Simulation summary

At the r2SCAN level, Zr3TiO8 [Amm2] (at 4 GPa) (remark: doubtful) shows a hole mass (harmonic mean over directions) of 1.697 m_e.
At the r2SCAN level, O4SnZr [C2, no. 5] (biaxially strained by +1% in the (001) plane) (remark: doubtful) shows a hole mass (harmonic mean over directions) of 3.518 m_e.
At the rev-vdW-DF2 level, HfSn3O8 [Pmmm] (+1.5% shear strain between [100] and [001]) shows a hole mass (harmonic mean over directions) of 1.662 m_e.
At the vdW-DF-cx level, BiNbO6Pb2 [Pmm2, no. 25] (remark: doubtful) shows a hole mass (harmonic mean over directions) of 1.325 m_e.
According to r2SCAN, O2Sc2Te [I4/mmm, no. 139] has a hole mass (harmonic mean over directions) of 0.388 m_e.
At the PBEsol level, AlBInN3 [P3m1, no. 156] shows a hole mass (harmonic mean over directions) of 0.567 m_e.
At the PBEsol level, Na2SnPbI6 [P4/mmm] shows a hole mass (harmonic mean over directions) of 0.051 m_e.
At the LDA level, As2CdGeRb [P-1, no. 2] (remark: doubtful) shows a hole mass (harmonic mean over directions) of 0.795 m_e.
At the r2SCAN level, C5Hf2Si3 [P3m1, no. 156] shows a hole mass (harmonic mean over directions) of 2.044 m_e.
According to r2SCAN, lanthanum scandate [P3m1, no. 156] (P = 1.5 GPa) has a hole mass (harmonic mean over directions) of 2.020 m_e.
At the PBE level, nordenskiöldine (B2CaO6Sn) (remark: doubtful) shows a hole mass (harmonic mean over directions) of 2.696 m_e.
According to PBE+D4, AlAsIn5P5 [P3m1, no. 156] (+2.4% strain applied along the [1-100] axis) has a hole mass (harmonic mean over directions) of 0.138 m_e.
According to PBEsol, In3AlN4 [Cm] (+1.5% biaxial strain in the (001) plane, other dimensions held) has a hole mass (harmonic mean over directions) of 0.152 m_e, an energy relative to the unstrained cell of 6.341 meV/atom and a mean in-plane stress, positive in tension of 4.727 GPa.
At the AM05 level, baddeleyite (zirconia) (biaxially strained by -2.25% in the (010) plane) shows a hole mass (harmonic mean over directions) of 1.231 m_e.
According to r2SCAN, ordered ZnS0.6Se0.4 [Cm, no. 8] has a hole mass (harmonic mean over directions) of 0.395 m_e.
According to GFN1-xTB (tight binding), ordered W0.75Mo0.25Se2 [Pmm2, no. 25] (biaxially strained by +1.5% in the (010) plane) has a hole mass (harmonic mean over directions) of 0.673 m_e, an energy relative to the unstrained cell of 4.902 meV/atom and a mean in-plane stress, positive in tension of 2.680 GPa.